* gas-phase ligand exchange Rh(MeCp)(chd) + Al(CH3)3 → Rh(CH3)(chd) + Al(MeCp)(CH3)2, chd: 1,3-cyclohexadiene: ωB97X-D3(BJ) Rh-C distance (reacting bond in the first reactant) 2.20 Å, Rh-C Mayer bond order (reacting bond in the first reactant) 1.85, Hirshfeld charge on the Rh in the first reactant 0.33 e, Al-C distance (reacting bond in the second reactant) 1.96 Å, Al-C Mayer bond order (reacting bond in the second reactant) 1.05, Hirshfeld charge on the Al in the second reactant 0.59 e
* N2H4 adsorbed on the Mo(321) surface at an ethylbenzene precoverage of 1.2 nm⁻², 1.67 nm² cell, PhEt: ethylbenzene: rev-vdW-DF2 net Bader charge on the adsorbate 0.01 e, work function change on adsorption -0.41 eV, highest harmonic wavenumber of the adsorbate 3397 cm-1
* gaseous ZnMe(NEtMe), name: (ethylmethylamido)(methyl)zinc: G0W0@ωB97X-D3(BJ)//ωB97X-D3(BJ) (remark: not checked against measurements) binding energy of occupied level 8 (counted from the highest, with levels of like energy grouped) 14.2 eV, binding energy of occupied level 9 (counted from the highest, with levels of like energy grouped) 14.8 eV, binding energy of occupied level 10 (counted from the highest, with levels of like energy grouped) 15.2 eV, binding energy of occupied level 11 (counted from the highest, with levels of like energy grouped) 15.6 eV, binding energy of occupied level 12 (counted from the highest, with levels of like energy grouped) 16.6 eV, binding energy of occupied level 13 (counted from the highest, with levels of like energy grouped) 16.6 eV
* amorphous phase of In-Ga-Zn-O with 5:1:6 cation stoichiometry, In atom (with a share of the trapped electrons; neighbours O at 2.05, 2.18 and 2.21 Å; nearest metal In at 2.90 Å; 2.69 Å from the defect) at an O vacancy holding one H (charge -1; as H on metal; the missing O was bonded to 1 In and 2 Zn; nearest metals Zn at 1.9 Å, Zn at 2.0 Å, In at 2.4 Å, In at 2.7 Å and Zn at 2.8 Å): r²SCAN ΔSCF (remark: not checked against measurements; a learned potential made the glass; metals trap two of the electrons, and in HSE06 such forms are almost never as stable as charge +1; without the cell's charged background, about 0.2 eV higher per unit of positive charge) core-level In 3d binding-energy shift (relative to its element's mean in the defect-free film) 0.20 eV
* bare α-Al2O3(1-102), ordered monolayer of C6H6O (R-OH → RO* + H*, R = phenyl, H* on a surface anion), 2.74 molecules per nm², 2 per cell: r²SCAN+rVV10 on rev-vdW-DF2 geometries (remark: not checked against measurements) reaction energy per molecule (from the uncoated surface and the gas, negative if favourable) -2.33 eV
* non-centrosymmetric orthorhombic Pca21 ZrO2 co-substituted with N on 3.12% of the anion positions and F on 3.12% of the anion positions, zero stress, Zr32O60N2F2 supercell, homogeneous switching with the polar and spacer layers exchanging roles: DFT-PBEsol (remark: not checked against measurements) switching barrier 66.2 meV per formula unit, energy of the reversed state relative to the start, with the dopants left in place 50.4 meV per formula unit, spontaneous polarization (half the charge switched along c) 52.0 μC/cm²
* amorphous phase of In-Ga-Zn-O with 3:2:1 cation stoichiometry, O atom (of a hydroxyl; neighbours Ga at 2.04 Å (which has 5 O), Zn at 2.19 Å (5 O), In at 2.21 Å (7 O); H at 0.974 Å; 0.97 Å from the defect) at interstitial H (charge +1; as a hydroxyl; nearest metals Zn at 2.3 Å, Ga at 2.4 Å, In at 2.6 Å, Ga at 3.0 Å and In at 3.0 Å), 1 eV broadening, energies calibrated against the measured ZnO peak: r²SCAN with a full core hole (remark: not checked against measurements; a learned potential made the glass) peak cross-section of the O K-edge absorption (1st of 3 peaks) 1.26 Mb, peak cross-section of the O K-edge absorption (2nd of 3 peaks) 0.60 Mb, peak cross-section of the O K-edge absorption (3rd of 3 peaks) 0.47 Mb
* amorphous indium zinc oxide with an atomic In:Zn ratio of 2:1, In atom (bonded to 5 O; 2.74 Å from the defect) at interstitial H (charge +1; as a hydroxyl; nearest metals In at 2.6 Å, Zn at 2.6 Å, In at 2.7 Å, In at 2.7 Å and In at 3.0 Å): LAK on r²SCAN geometries (remark: such values missed their lab check, which had only other elements; a learned potential made the glass; includes a lasting rearrangement of the glass) quadrupole coupling C_Q of ¹¹⁵In -220 MHz
* Si0.5Ge0.5(100) decorated with OH on each dimer's Si atom and H on its Ge atom, zigzag along the row, band of the Si-O stretch of OH bonded to Si (mixed with the bend of OH bonded to Si; motion of the slab's own bonds; 2 modes per cell) at the reacting site after the step O-H* + SiMe3(NMe2) → O-SiMe3* + HNMe2, 1.2 nm² surface cell: rev-vdW-DF2 (remark: not checked against measurements; one random arrangement of the alloy; the product may have lower forms) infrared intensity (per cell, field normal to the surface) 86 km/mol
* Ruddlesden-Popper phase Ca5Hf4O13, fully relaxed, space group Cmc2_1, axes of the ideal Ruddlesden-Popper cell with a ≤ b: r²SCAN+rVV10 lattice constant a 3.992 Å, lattice constant b 3.992 Å, lattice constant c 35.630 Å, volume per formula unit 283.73 Å³
* RuCl(CO)* → Ru(CO)* + Cl* on Al/Ru-terminated RuAl(110): RPBE//rev-vdW-DF2 (remark: this method puts whole depositions too far uphill) reaction energy (each species adsorbed separately) 0.52 eV
* amorphous phase of In-Ga-Zn-O with 10:1:1 cation stoichiometry, H atom (neighbours In at 1.75 Å (which has 4 O); nearest O at 2.49 and 2.77 Å) at an O vacancy with one H 2.7 Å away (charge -1; as H on metal; the missing O was bonded to 3 In; the metals nearest to the vacant site are Ga at 1.6 Å, In at 2.1 Å, In at 2.1 Å, In at 2.2 Å and In at 3.9 Å): LAK on r²SCAN geometries (remark: such values missed their lab check, which had only other elements; a learned potential made the glass; it may ionize in a larger cell; metals trap two of the electrons, and in HSE06 such forms are almost never as stable as charge +1) quadrupole coupling C_Q of ²H 0.059 MHz, field-gradient asymmetry η 0.07
* TiSi2 (Cmcm), free-standing 2.25 nm thick (010) film, 16 atomic layers, both faces Si-terminated and cut 1.99 Å above the next Ti layer: DFT-r2SCAN relaxed interlayer spacing (layers 1 and 2 from the top) 2.108 Å, relaxed interlayer spacing (layers 2 and 3 from the top) 0.449 Å, relaxed interlayer spacing (layers 3 and 4 from the top) 1.639 Å
* α-cristobalite SiO2(101) with 4.9 single silanols per nm², reaction O-SiH2(NEt2)* + N2H4 → O-SiH2(NHNH2)* + HNEt2 (co-reactant's ligand exchange; following O-H* + SiH2(NEt2)2 → O-SiH2(NEt2)* + HNEt2; the grafted Si is bonded to one O of the surface), 1.63 nm² cell: HSE06-D3(BJ)//r²SCAN+rVV10 (remark: r2SCAN+rVV10 missed its lab check on barriers; a higher saddle may lie on the way; the by-product is still bonded) reverse barrier (from the adsorbed products) 0.06 eV
* CH3 adsorbed on the Al/Ni-terminated (110) surface of NiAl at an acetylacetonate precoverage of 2.4 nm⁻², 1.64 nm² cell, acac: acetylacetonate: rev-vdW-DF2 (remark: this method missed its lab check on clean surfaces; the clean surface's cell may differ in width) change in adsorption energy from the clean surface (positive if weaker) -0.01 eV
* reaction CoCp2(g) + 10 HCOOH(g) → Co(s) + 20 CO(g) + 15 H2(g): optB88-vdW//rev-vdW-DF2 (remark: this method missed its lab check, putting depositions too far uphill) electronic reaction energy 21.23 eV, reaction free energy with each gas at 1 bar (200 °C) 1.39 eV, reaction free energy with each gas at 1 bar (300 °C) -1.93 eV, reaction free energy with each gas at 1 bar (400 °C) -5.27 eV